Q: What does rev-vdW-DF2 give for an ordered monolayer of the thiol C10H5F17S (R-SH → RS* + ½ H2, R = 1H,1H,2H,2H-perfluorodecyl) on bare Ni(111) (2.75 molecules per nm², 1 per cell) (remark: this kind of calculation missed its lab check; such tilts were far too large)?
A: The tilt of the tails from the surface normal is 47 degrees.